Calculated properties

transition-state theory on RPBE predicts that a lone Mo adatom on two epitaxial W monolayers strained to the in-plane lattice of the underlying Ru(0001) (remark: not checked against measurements; probably depends on the cell's size; the added element's arrangement is assumed; the prefactor is assumed, and may be tenfold off) has a jump rate per path in the next-easiest direction after the easiest at 25 °C of 2.3e+09 s⁻¹, a jump rate per path in the next-easiest direction after the easiest at 100 °C of 1.4e+10 s⁻¹, a jump rate per path in the next-easiest direction after the easiest at 250 °C of 1.2e+11 s⁻¹ and a jump rate per path in the next-easiest direction after the easiest at 400 °C of 4.2e+11 s⁻¹.
transition-state theory on HSE06//r2SCAN+rVV10 with r2SCAN+rVV10's prefactor gives a P adatom on bare AlN(10-10) (remark: the same calculation in r2SCAN+rVV10 missed its lab check on barriers; assumes that the spin changes freely along the path) a jump rate per path in the next-easiest direction after the easiest at 25 °C of 1.9e-25 s⁻¹, a jump rate per path in the next-easiest direction after the easiest at 100 °C of 8.4e-18 s⁻¹, a jump rate per path in the next-easiest direction after the easiest at 250 °C of 4.4e-09 s⁻¹ and a jump rate per path in the next-easiest direction after the easiest at 400 °C of 0.00030 s⁻¹.
transition-state theory on PBEsol predicts that a single F adatom on Ir(110) (remark: the same calculation in r2SCAN+rVV10 missed its lab check on barriers; the saddle is unconfirmed) has a jump rate per path in the next-easiest direction after the easiest at 25 °C of 8.5e+07 s⁻¹, a jump rate per path in the next-easiest direction after the easiest at 100 °C of 6.4e+08 s⁻¹, a jump rate per path in the next-easiest direction after the easiest at 250 °C of 6.5e+09 s⁻¹ and a jump rate per path in the next-easiest direction after the easiest at 400 °C of 2.3e+10 s⁻¹.
transition-state theory on PBEsol with r2SCAN+rVV10's prefactor predicts that an isolated manganese adatom on the (110) surface of copper subjected to 1.5% tensile biaxial strain (remark: not checked against measurements) has a jump rate per path in the next-easiest direction after the easiest at 25 °C of 2.2e-09 s⁻¹, a jump rate per path in the next-easiest direction after the easiest at 100 °C of 4.1e-05 s⁻¹, a jump rate per path in the next-easiest direction after the easiest at 250 °C of 2.9 s⁻¹ and a jump rate per path in the next-easiest direction after the easiest at 400 °C of 1400 s⁻¹.
transition-state theory on r2SCAN+rVV10 with PBEsol's prefactor predicts that an isolated Au adatom on W(211) (remark: this method missed its lab check on barriers; the program warned about an electronic state; the slab's magnetism may be an artefact) has a jump rate per path in the next-easiest direction after the easiest at 25 °C of 12000 s⁻¹, a jump rate per path in the next-easiest direction after the easiest at 100 °C of 450000 s⁻¹, a jump rate per path in the next-easiest direction after the easiest at 250 °C of 2.7e+07 s⁻¹ and a jump rate per path in the next-easiest direction after the easiest at 400 °C of 2.7e+08 s⁻¹.
transition-state theory on rev-vdW-DF2 gives a single magnesium atom on the clean, distorted (100) face of cubic TaN (remark: the same calculation in r2SCAN+rVV10 missed its lab check on barriers; a soft, vacancy-free slab, unlike the real crystal) a jump rate per path in the next-easiest direction after the easiest at 25 °C of 1.1e+07 s⁻¹, a jump rate per path in the next-easiest direction after the easiest at 100 °C of 1.5e+08 s⁻¹, a jump rate per path in the next-easiest direction after the easiest at 250 °C of 2.7e+09 s⁻¹ and a jump rate per path in the next-easiest direction after the easiest at 400 °C of 1.4e+10 s⁻¹.